Simulation summary

Ni2Cu3Al3 (P-1, No. 2); DFT-r2SCAN; theoretical bandgap 0.0 eV
RbLiPbO2 (C2/m, No. 12); DFT-HSE06; theoretical bandgap 3.4 eV